Calculated properties

compound; symmetry; functional; calculated band-gap energy [eV]; measured
SiP₂OF₂; P1̄, #2; HSE06; 1.42; -
PbSnS₂; R3̄m, #166; HSE06; 0.24; PbSnS2 (Pnma): optical gap 1.05 eV